Calculated properties

- monoclinic Al<sub>2</sub>In<sub>3</sub>P<sub>4</sub>Sb (Cm), neutral vacant Al site (Va<sub>Al</sub>) (next to 1 P and 3 Sb), 30-atom cell, from the pure elements: r2SCAN defect formation energy 2.9 eV
- Pd5AuIn6 (P2/m), neutral C interstitial, 24-atom cell, from the pure elements: r2SCAN defect formation energy 4.0 eV
- cubic InCu<sub>4</sub>La (F-43m), neutral vacant La site (Va<sub>La</sub>), 24-atom cell, from the pure elements: r2SCAN defect formation energy 2.2 eV
- Ba4GeP (P4/mmm), neutral Ge vacancy, 24-atom cell, from the pure elements: HSE06 (remark: doubtful: it includes the strain energy of another functional's geometry) defect formation energy 2.4 eV
- orthorhombic CoRu<sub>5</sub>MoW (Amm2), neutral W on the Mo site (W<sub>Mo</sub>), 32-atom cell, from the pure elements: r2SCAN defect formation energy 0.0 eV
- CoNi6Ge4 (P3m1), neutral Ge vacancy (next to 8 Ni), 33-atom cell, from the pure elements: PBEsol defect formation energy 2.9 eV
- tetragonal ZnPd<sub>2</sub>Mg (I4/mmm), neutral vacant Mg site (Va<sub>Mg</sub>), 32-atom cell, from the pure elements: PBEsol defect formation energy 2.3 eV
- tetragonal Ga<sub>2</sub>Ir<sub>4</sub>ScMg (P4/mmm), neutral Ir on the Ga site (Ir<sub>Ga</sub>) (site 1 of 2), 32-atom cell, from the pure elements: optB88-vdW (remark: doubtful: it includes the strain energy of another functional's geometry) defect formation energy 2.8 eV
- IrB3 (P63/mmc), neutral B vacancy (6-fold site), 32-atom cell, Ir-rich: LDA (remark: doubtful: it includes the strain energy of another functional's geometry) defect formation energy 0.8 eV
- triclinic Cd<sub>3</sub>B<sub>2</sub>O<sub>6</sub> (P-1), neutral vacant Cd site (Va<sub>Cd</sub>) (site 3 of 3), 44-atom cell, from the pure elements: BEEF-vdW (remark: doubtful: it includes the strain energy of another functional's geometry) defect formation energy 4.8 eV
- orthorhombic AlAg<sub>14</sub>Mg (Amm2), neutral H at an interstitial site (H<sub>i</sub>), 32-atom cell, from the pure elements: PET-OMAD-S (machine-learned potential) defect formation energy 0.5 eV
- monoclinic Pb<sub>4</sub>GeTe<sub>5</sub> (C2/m), neutral vacant Pb site (Va<sub>Pb</sub>) (site 2 of 2), 30-atom cell, from the pure elements: PET-MAD-S 1.6 (machine-learned potential) defect formation energy 0.8 eV
- trigonal PtSeTe (P-3m1), neutral Te on the Pt site (Te<sub>Pt</sub>) (next to 3 Se and 3 Te), 36-atom cell, from the pure elements: rVV10 defect formation energy 1.6 eV
- monoclinic NiMo<sub>9</sub>Si<sub>6</sub> (C2), neutral vacant Mo site (Va<sub>Mo</sub>) (15-fold site), 32-atom cell, from the pure elements: PBEsol defect formation energy 2.1 eV
- tetragonal GaZnCr<sub>4</sub>S<sub>8</sub> (I-4m2), neutral native Zn interstitial (Zn<sub>i</sub>), 28-atom cell, from the pure elements: HSE06 (remark: doubtful: it includes the strain energy of another functional's geometry) defect formation energy 1.7 eV
- AuAgCu2 (Pmmm), neutral Ag-on-Cu antisite, 32-atom cell, from the pure elements: SevenNet-l3i5 (machine-learned potential) defect formation energy 0.1 eV
- orthorhombic Zn<sub>3</sub>IrHf<sub>4</sub> (Pmmm), neutral vacant Hf site (Va<sub>Hf</sub>) (next to 8 Zn), 32-atom cell, from the pure elements: r²SCAN+SOC (remark: doubtful: it includes the strain energy of another functional's geometry) defect formation energy 1.3 eV
- rhombohedral VInMg<sub>2</sub>O<sub>6</sub> (R3), neutral vacant vanadium site (Va<sub>V</sub>), 40-atom cell, from the pure elements: r2SCAN defect formation energy 15.4 eV
- monoclinic AlTi<sub>8</sub>C<sub>4</sub> (C2/m), neutral native C interstitial (C<sub>i</sub>), 26-atom cell, from the pure elements: PET-OMAD-S (machine-learned potential) defect formation energy -0.6 eV
- monoclinic AlGaPSb (P2/m), neutral Ga on the P site (Ga<sub>P</sub>), 32-atom cell, from the pure elements: optB88-vdW (remark: doubtful: it includes the strain energy of another functional's geometry) defect formation energy 0.8 eV
- Na2CuAs (Cmcm), neutral Na vacancy, 32-atom cell, from the pure elements: LDA (remark: doubtful: it includes the strain energy of another functional's geometry) defect formation energy 1.7 eV
- Ag2CuAl2 (R-3m), neutral Al-on-Ag antisite, 35-atom cell, from the pure elements: PET-MAD-S 1.6 (machine-learned potential) defect formation energy -0.2 eV
- GaAl5N4P2 (P3m1), neutral P-on-N antisite (site 2 of 4), 36-atom cell, from the pure elements: LDA (remark: doubtful: it includes the strain energy of another functional's geometry) defect formation energy 2.0 eV
- trigonal WNbTa<sub>2</sub>C<sub>2</sub> (P3m1), neutral vacant Ta site (Va<sub>Ta</sub>) (site 1 of 2), 24-atom cell, from the pure elements: rMS-RPBEl (remark: doubtful: it includes the strain energy of another functional's geometry) defect formation energy 5.1 eV
- orthorhombic V<sub>2</sub>WNbS<sub>8</sub> (Pmm2), neutral native Nb interstitial (Nb<sub>i</sub>), 24-atom cell, from the pure elements: rVV10 defect formation energy -1.6 eV
- monoclinic Ga<sub>4</sub>P<sub>2</sub>AsSb (Pm), neutral Ga on the As site (Ga<sub>As</sub>), 32-atom cell, from the pure elements: r2SCAN (remark: doubtful) defect formation energy 1.7 eV
- cubic GaAuZr<sub>6</sub> (Pm-3), neutral He at an interstitial site (He<sub>i</sub>), 32-atom cell, from the pure elements: r2SCAN defect formation energy 2.4 eV
- Pd4PtNiGe3 (P1), neutral Pt-on-Ge antisite (site 3 of 3), 27-atom cell, from the pure elements: r2SCAN defect formation energy 2.8 eV
- tetragonal MoTa<sub>3</sub> (P4/nmm), neutral vacant Ta site (Va<sub>Ta</sub>) (next to 4 Mo and 10 Ta), 32-atom cell, Ta-rich: r²SCAN+SOC defect formation energy 4.2 eV
- monoclinic Ga<sub>2</sub>Ni<sub>3</sub>La<sub>2</sub> (P2<sub>1</sub>/m), neutral vacant Ni site (Va<sub>Ni</sub>) (6-fold site), 28-atom cell, from the pure elements: optPBE-vdW (remark: doubtful: it includes the strain energy of another functional's geometry) defect formation energy 1.1 eV
- Nb2WMo (F-43m), neutral Nb-on-Mo antisite, 32-atom cell, from the pure elements: PBEsol defect formation energy 0.2 eV
- hexagonal Zr<sub>6</sub>HfSc (P-6m2), neutral Hf on the Zr site (Hf<sub>Zr</sub>) (site 2 of 2), 24-atom cell, from the pure elements: PBEsol defect formation energy 0.0 eV